Computed values

compound, symmetry, theory, remark, enthalpy of formation [eV/atom]
lanthanum nickel antimonide LaNiSb, P6_3/mmc, LDA, -, -0.89
lithium thallium gallium sulfide Li2TlGaS4, I-4, SOGGA, doubtful: it includes the strain energy of another functional's geometry, -0.80
WC-type SeZr, -, r²SCAN, -, -1.56
GeSiTa2Zr2, P4mm, HSE, -, -0.34
Mn-Ni compound MnNi7, Fm-3m, SevenNet-l3i5 (machine-learned potential), -, -0.06
L12-ordered AgCu3, -, LDA, -, 0.09
rubidium gold hydride RbAuH3, I4/mmm, r²SCAN, -, -0.25
strontium rhodium gallium nitride Sr2RhGaN, P4/mmm, SevenNet-l3i5 (machine-learned potential), -, -0.42